First-principles data

[DFT (LDA)] trigonal Ba1 Cd2 Sr1 Zn2 in P-3m1, lattice parameters set to BaSrAg2Zn2 values (remark: doubtful): density of states N(E) averaged over approximately EF ± 0.2 eV = 0.798 states/eV per atom
[DFT-PBEsol] hexagonal Ni1 Sc1 Si1 in P-62m, lattice parameters set to ScNiAl values: density of states N(E) averaged over approximately EF ± 0.2 eV = 0.392 states/eV per atom
[DFT-PBEsol] tetragonal Ag1 Si1 Zr2 in P4/mmm: density of states N(E) averaged over approximately EF ± 0.2 eV = 0.732 states/eV per atom, average Fermi velocity = 3.948 10⁵ m/s, c11 = 173.1 GPa, c12 = 96.58 GPa, c13 = 94.26 GPa, c33 = 201.6 GPa
[r²SCAN+SOC] orthorhombic Mo1 Nb1 Si6 W1 in Fmm2: density of states N(E) averaged over approximately EF ± 0.2 eV = 0.273 states/eV per atom
[DFT (LDA)] orthorhombic Fe1 Ni5 in Cmmm, lattice parameters set to PdNi5 values: density of states N(E) averaged over approximately EF ± 0.2 eV = 1.087 states/eV per atom, spin polarization P close to the Fermi level = -68.29 %, largest atomic spin magnetic moment = 2.792 μ_B
[SG4] La3SnO in Imm2: density of states N(E) averaged over approximately EF ± 0.2 eV = 0.832 states/eV per atom
[r²SCAN+D3(BJ)-ATM+SOC] orthorhombic Mo1 Si2 W1 in Imm2: density of states N(E) averaged over approximately EF ± 0.2 eV = 0.344 states/eV per atom, average Fermi velocity = 4.440 10⁵ m/s
[DFT (r2SCAN)] orthorhombic Au1 Cu2 Zr1 in Pmm2, lattice parameters set to ZrAuAg2 values: density of states N(E) averaged over approximately EF ± 0.2 eV = 0.580 states/eV per atom, average Fermi velocity = 4.787 10⁵ m/s, direction-averaged Drude plasma frequency = 4.805 eV, product of resistivity and electron mean free path, averaged over directions = 11.79 10⁻¹⁶ Ω m²
[OFR2] rhombohedral As1 Ge1 P1 Zn1 in R3m: density of states N(E) averaged over approximately EF ± 0.2 eV = 0.063 states/eV per atom
[HSEsol] orthorhombic Hf3 Se1 in Cmcm: density of states N(E) averaged over approximately EF ± 0.2 eV = 0.394 states/eV per atom
[DFT-PBEsol] monoclinic Mg2 N2 Ni1 in C2/m, +1.5% (001) biaxial strain: density of states N(E) averaged over approximately EF ± 0.2 eV = 0.221 states/eV per atom, strain energy = 3.977 meV per atom, direction-averaged in-plane stress σip (positive for tension) = 3.552 GPa
[DFT (LDA)] hexagonal N1 Pd1 V2 in P63/mmc: density of states N(E) averaged over approximately EF ± 0.2 eV = 0.656 states/eV per atom
[DFT (r2SCAN)] cubic Cu1 Fe1 Hf2 in Fm-3m: density of states N(E) averaged over approximately EF ± 0.2 eV = 0.661 states/eV per atom, average Fermi velocity = 3.905 10⁵ m/s, spin polarization P close to the Fermi level = -4.95 %, largest atomic spin magnetic moment = 1.528 μ_B
[rMS-RPBEl] tetragonal Ag6 Al1 In1 in P4/mmm: density of states N(E) averaged over approximately EF ± 0.2 eV = 0.284 states/eV per atom
[vdW-DF-cx] tetragonal Al3 N2 P1 in I-4m2, lattice parameters set to Ga3N2P values: density of states N(E) averaged over approximately EF ± 0.2 eV = 0.045 states/eV per atom
[rSCAN] monoclinic Hf1 S2 Se2 Te2 Zr2 in Cm, +1.2% (001) biaxial strain: density of states N(E) averaged over approximately EF ± 0.2 eV = 0.082 states/eV per atom
[DFT (LDA)] NiCu3Al2 in Cmmm: density of states N(E) averaged over approximately EF ± 0.2 eV = 0.355 states/eV per atom
[AM05] MgLaCuGa2 in I-4m2: density of states N(E) averaged over approximately EF ± 0.2 eV = 0.482 states/eV per atom
[SG4] rhombohedral C1 Zr5 in R-3m: density of states N(E) averaged over approximately EF ± 0.2 eV = 1.038 states/eV per atom
[hybrid DFT (HSE06)] tetragonal Co1 Mn1 Zn4 in P4/mmm, ε_[100] = -3%, uniaxial: density of states N(E) averaged over approximately EF ± 0.2 eV = 0.268 states/eV per atom, spin polarization P close to the Fermi level = -18.06 %, largest atomic spin magnetic moment = 4.199 μ_B, strain energy = 57.24 meV per atom, σ_uniaxial (tensile > 0) = -0.884 GPa
[DFT-PBEsol] tetragonal Cr2 F2 O1 Sr2 Te2 in I4/mmm, at a pressure of 12 GPa: density of states N(E) averaged over approximately EF ± 0.2 eV = 0.430 states/eV per atom, spin polarization P close to the Fermi level = 26.50 %, largest atomic spin magnetic moment = 1.714 μ_B
[HISS] Zr3N2 in R-3m: density of states N(E) averaged over approximately EF ± 0.2 eV = 0.241 states/eV per atom
[DFT-PBEsol] BaAg2InSn in Imm2: density of states N(E) averaged over approximately EF ± 0.2 eV = 0.511 states/eV per atom, direction-averaged Drude plasma frequency = 4.243 eV, product of resistivity and electron mean free path, averaged over directions = 20.08 10⁻¹⁶ Ω m²
[DFT (LDA)] hexagonal Cu1 Ta1 in P-6m2: density of states N(E) averaged over approximately EF ± 0.2 eV = 0.624 states/eV per atom, average Fermi velocity = 4.917 10⁵ m/s, direction-averaged Drude plasma frequency = 5.718 eV, intraband plasma energy for polarisation parallel to the basal plane = 5.851 eV, ħω_p,c = 5.444 eV, product of resistivity and electron mean free path, averaged over directions = 9.025 10⁻¹⁶ Ω m²